DFT results

r2SCAN with HSE06 band edges gives the point defect Li_Zr in monoclinic ZrO2 (P2_1/c) (under the most favourable growth conditions for the dopant, Δμ_Li = -2.71 eV and Δμ_Zr = -9.04 eV relative to the elemental phases) (remark: an unsure finite-size correction; not checked against measurements) a formation energy with Fermi level at valence band top (charge -3) of 9.02 eV and a formation energy with Fermi level in mid gap of 1.21 eV. r2SCAN+rVV10 gives polar orthorhombic Hf0.5Zr0.5O2 containing Ge on 3.12% of cation sites and uncompensated V_O on 1.56% of O sites (fully relaxed, one Zr16Hf15GeO63 SQS, uniform switching through the tetragonal P4_2/nmc structure) (remark: this method missed its lab check; real films switch at far lower fields) an intrinsic coercive field from the path's steepest slope (forward) of 14.5 MV/cm and an intrinsic coercive field from the path's steepest slope (backward) of 6.1 MV/cm. a collision-limit estimate on ωB97M-V//PBE0-D3(BJ) predicts that the gas-phase reaction Ir(MeCp)(CO)2 → Ir(CO)2 + MeCp (remark: not checked against measurements; spin-orbit coupling is treated only roughly) has a log10 of an upper bound on the high-pressure rate constant in s⁻¹ (200 °C) of -22.3, a log10 of an upper bound on the high-pressure rate constant in s⁻¹ (300 °C) of -15.1 and a log10 of an upper bound on the high-pressure rate constant in s⁻¹ (400 °C) of -10.0. scalar-relativistic r2SCAN predicts that the silver–lanthanum neutral-atom pair in isolation (lowest-lying state found, taken as positive with the positive pole at La) has a dipole moment (0.8 Å apart) of -1.59 D, a dipole moment (0.9 Å apart) of -0.11 D, a dipole moment (1 Å apart) of 1.83 D, a dipole moment (1.1 Å apart) of 4.06 D, a dipole moment (1.2 Å apart) of 5.51 D and a dipole moment (1.3 Å apart) of 6.45 D. r2SCAN+rVV10 predicts that the band of the torsion of OH bonded to Al (mixed with the torsion of OH2 bonded to Al; one mode per cell) on (3 OH + H2O)/AlN(0001) with one adsorbate atop every surface Al (simulation cell of 1.0 nm²) (remark: the slab has an unscreened polarization field; noisy force constants) has a harmonic wavenumber of 648 cm-1. a collision-limit estimate on ωB97M-V//PBE0-D3(BJ) with Lindemann falloff predicts that the gas-phase reaction Al(acac)(CH3)2 → Al(CH3)2 + acac (acac: acetylacetonate) (remark: not checked against measurements) has a log10 of an upper bound on the rate constant in s⁻¹ (300 °C, in 100 Pa of N2) of -32.1. RPBE on r2SCAN geometries predicts that the O primary knock-on atom (PKA) in Al2O3 (corundum, PKA CN = 4 (Al), N = 190 atoms, T = 0 K, impulse ~3° off [11-20] and 24° off a PKA→ligand vector, impact parameter b = 0.2 Å for the O atom 4.8 Å ahead, one MD run with E_PKA = 42.8 eV) (remark: not checked against measurements) has a potential energy over the perfect crystal's (at the trajectory's highest frame) of 29.71 eV. ωB97M(2)//PBE0-D3(BJ) gives the gas-phase reaction Lu(OEt)3 → LuH(OEt)2 + MeCHO (remark: not checked against measurements; the saddle lies below the separated products) an activation enthalpy at 298 K (one step) of 128.1 kJ/mol. r2SCAN+rVV10 gives AlMeCl2 adsorbed on Si(100)-(2×1), with one OH and one H on each dimer, and every OH on the same side of the row (coverage 0.85 per nm², intact) (remark: not checked against measurements; counts from the monomer, though the vapour can be largely dimers) an adsorption energy (negative if bound) of -1.82 eV. r2SCAN+rVV10 gives the etch step (*O)2SiF2 + CH2F2(g) → (*O)SiF3 + *OCH2F (CH2F2 breaking the Si-O back bond; once the site has reacted with 1 HF) on (101)-oriented α-cristobalite SiO2 with 4.9 single surface silanol groups per square nanometer (in-plane cell area of 1.63 nm²) a length of the new Si-F bond in the product of 1.57 Å and a length of the new O-C bond in the product of 1.41 Å. r2SCAN+rVV10 gives the band of the Hf-Cl stretch of Cl bonded to Hf (mixed with the motion of the slab's own bonds; 2 modes per cell) at the reacting site after the step Si-H* + HfCl4 → Si-HfCl3* + HCl on 4H-SiC(0001) surface with each topmost Si atom terminated by one H (simulation cell of 1.0 nm²) (remark: the product may have lower forms; less sure, as it couples to atoms that were held) a harmonic wavenumber of the band's lowest mode of 366 cm-1, a harmonic wavenumber of the band's highest mode of 399 cm-1, a harmonic wavenumber (as seen by a field normal to the surface) of 388 cm-1 and a harmonic wavenumber (as seen by a field parallel to the surface) of 372 cm-1. PBE0-D3(BJ)//ωB97X-D3(BJ) gives the gas-phase dissociation TeCl(NHMe) → TeCl + NHMe (remark: not checked against measurements) a bond dissociation energy at 0 K of 2.13 eV. RPBE on r2SCAN geometries gives an added Rh atom in a-Zr41Si11N48 (initially placed in the largest voids and relaxed, averaged over sites) (remark: the same calculation in r2SCAN missed its lab check; a learned potential made the glass; single hops understate the barrier to diffusion) a barrier of the easiest single hop of 1.01 eV and a solution energy at the easiest hop's saddle (against bulk Rh) of 0.97 eV. RPBE//rev-vdW-DF2 gives the reaction Rh(C2H4)2(acac)(g) + 14 HCOOH(g) → Rh(s) + 23 CO(g) + 29/2 H2(g) + 7 H2O(g) (acac: acetylacetonate) (remark: this method missed its lab check, putting depositions too far uphill) an electronic reaction energy of 21.35 eV, a reaction free energy with each gas at 1 bar (200 °C) of -2.66 eV, a reaction free energy with each gas at 1 bar (300 °C) of -6.78 eV and a reaction free energy with each gas at 1 bar (400 °C) of -10.91 eV. ωB97M-V//ωB97X-D3(BJ) gives gaseous SbEtCl (name: chloro(ethyl)antimony) (remark: not checked against measurements) an adiabatic electron affinity of 1.45 eV. LAK on r2SCAN geometries predicts that an O vacancy holding one H (charge 0; as H on metal; the missing O was bonded to 1 Ga and 3 Zn; nearest metals Ga at 1.8 Å, Zn at 2.1 Å, Zn at 2.2 Å, Zn at 3.0 Å and Ga at 3.3 Å) in Ga-Zn-O in the amorphous phase (Ga:Zn at. ratio 1:2) (remark: not checked against measurements; a learned potential made the glass; this form is never the stable one in HSE06) has a standard deviation of the whole ESR pattern from In, Ga and H hyperfine splittings of 3.6 mT, a standard deviation of the whole ESR pattern from In, Ga and H hyperfine splittings (without the nucleus that adds most) of 2.2 mT and a participation ratio of the spin (as a share of a cell of about 160 atoms) of 0.037. PBE0-D3(BJ)//ωB97X-D3(BJ) predicts that the gas-phase dissociative electron attachment e⁻ + InCl(OMe) → InCl + OCH3⁻ (remark: not checked against measurements) has a thermochemical threshold energy at 0 K of -0.42 eV. DFT-PBEsol predicts that a cluster of 4 Sb atoms on the clean β-Mo2N(001) surface (most stable 3D or vertical isomer) has a shortest Sb-Sb distance within the cluster of 2.63 Å, a shortest distance to a surface Mo atom of 2.78 Å, a net Bader charge on the cluster of -0.63 e, a net Hirshfeld spin moment on the cluster of 0.0 μB and an adhesion energy against the free cluster frozen in this shape (positive if bound) of 7.83 eV. r2SCAN+rVV10//rev-vdW-DF2 predicts that the elementary step CH3Cl* + * → CH3* + Cl* on CoSi2(111) with Si termination (remark: the same calculation in rev-vdW-DF2 missed its lab check) has an activation barrier from the adsorbed reactant of 1.00 eV and an energy of the transition state relative to the gas-phase reactant of 0.70 eV. rev-vdW-DF2 predicts that SiH2Cl2 on Si-terminated C54-TiSi2(111) (remark: some starts fell apart, so it may be short-lived) has a shortest bond from adsorbate Si to surface Ti of 2.69 Å, a shortest bond from adsorbate Si to surface Si of 2.77 Å, a shortest bond from adsorbate H to surface Ti of 1.81 Å, a shortest bond from adsorbate H to surface Si of 1.89 Å, a longest Cl-Si bond length within the adsorbate of 2.12 Å and a longest Si-H bond length within the adsorbate of 1.76 Å. CCSD(T)//PBE0-D3(BJ) predicts that the gas-phase reaction Zn(OMe)2 + H2O → Zn(OH)(OMe) + MeOH (remark: not checked against measurements; the saddle lies below the separated products; the reactants first form a complex; the barrier from the reactants' complex may be much higher) has an activation enthalpy at 298 K (one step, from separated reactants) of -29.0 kJ/mol. PBE0-D3(BJ)//ωB97X-D3(BJ) gives the bimolecular gas-phase addition step HCHO + MoO2F2 → Mo(HCOO)(OH)F2 (remark: not checked against measurements) a transition-state enthalpy at 298 K (relative to the separated reactants, singlet path, step 2 of 2) of 161.2 kJ/mol. DFT (r2SCAN) predicts that orthorhombic NiSi (Pnma) (MnP structure with b < a < c, under uniaxial tensile stress in the [010] direction) has a distance between the Si-Si neighbours that the load stretches most (at 18.1% tensile strain) of 2.847 Å, a distance between the Si-Si neighbours that the load stretches most (at 18.8% tensile strain) of 2.850 Å and a distance between the Si-Si neighbours that the load stretches most (at 20% tensile strain) of 2.850 Å. r2SCAN with semicore states predicts that an O atom (bonded to 3 In and 1 Zn at 2.12 to 2.34 Å) in amorphous oxide with a metal composition of In:Ga:Zn = 2:2:1 (defect-free, melt-quenched sample 2) (remark: such values missed their lab check; a learned potential made the glass) has a quadrupole coupling C_Q of ¹⁷O of -2.62 MHz.